Calculated properties

compound  space group  method  result
BaPbSb2  P4/mmm  optB86b-vdW  magnetization M 0.00 μ_B/atom
EuOs2B2  Fddd  r2SCAN  G 61 GPa; modulus of elasticity 165 GPa